DFT results

Crystal; Space group; Case; Theory; Remark; Result
arsenopyrite FeAsS; -; H in an interstitial position; r²SCAN with HSE06 band edges; -; "N_unpaired (q = +1) 0.00; N_unpaired (q = 0) 1"
Ruddlesden-Popper Rb2CdCl4; -; Rb interstitial; r²SCAN+rVV10 with HSE06 band edges; further charges may be stable; "N_unpaired (q = +1) 0.00; N_unpaired (q = 0) 1"
Ba5Bi2O10; Cc; (001) surface, ending in half a plane of O over Ba and O, from the bulk band edges; DFT-r2SCAN; -; IP 3.19 eV
rhombohedral YNiAl4Ge2; R-3m, rhombohedral; (0001)-oriented surface, Al termination above Ni and, on the other side, Al termination above Ge; DFT-r2SCAN; -; "averaged surface energy E_surf 1.46 J m⁻²; mean direction-averaged surface stress (tensile positive) -0.2 N/m"
stannite-type Cu2FeSnSe4; -; (101)-oriented surface, Se termination above Cu, from the bulk band edges; DFT-HSE06; -; electron affinity (EA) 5.10 eV
low-temperature monoclinic BiPO4; -; S atom occupying an O lattice site, Wyckoff position 4e (0.18, 0.51, 0.24), at the chemical potential limit most favorable to the defect; r²SCAN with HSE06 band edges; further charges may be stable; "defect formation energy at the valence band maximum (q = +4) -4.37 eV; defect formation energy at the valence band maximum (q = +3) -2.51 eV; defect formation energy at the valence band maximum (q = +2) -1.70 eV; defect formation energy at the valence band maximum (q = +1) 0.02 eV; defect formation energy at the valence band maximum (q = 0) 1.42 eV; defect formation energy at the valence band maximum (q = -1) 6.61 eV"
diamond cubic Si; Fd-3m; interstitial Ru; r²SCAN with HSE06 band edges; -; "N_unpaired (q = +1) 1; N_unpaired (q = 0) 2; N_unpaired (q = -1) 1"
rhombohedral Na4HgP2; R-3m, rhombohedral; Na interstitial, in the growth limit that most favours this defect; r²SCAN+rVV10 with HSE06 band edges; further charges may be stable; defect formation enthalpy with the Fermi energy at midgap 0.14 eV
orthorhombic CaAgSb; Pnma, orthorhombic; Li atom occupying a Ca lattice site, in the growth limit that most favours this defect; r²SCAN with HSE06 band edges; Its formation energy is below zero at every Fermi level, so either the crystal takes up this defect in bulk, or a competing phase that would limit it isn't listed; defect formation enthalpy with the Fermi energy at midgap -0.37 eV
TaRuSb; F-43m; N on Sb's site; r²SCAN with HSE06 band edges; further charges may be stable; "N_unpaired (q = +4) 0.00; N_unpaired (q = +1) 1; N_unpaired (q = 0) 0.00; N_unpaired (q = -1) 1; N_unpaired (q = -2) 0.00; N_unpaired (q = -3) 1"
triclinic NaEu(C2O4)(SO3)·3H2O; P-1, triclinic; (01-1)-oriented surface, a half-occupied layer of H termination above H; r²SCAN+rVV10; -; computed surface band gap 0.12 eV
VO2(M1); P21/c; neutral V vacancy, V-rich; r²SCAN+U; -; formation energy E_f 6.03 eV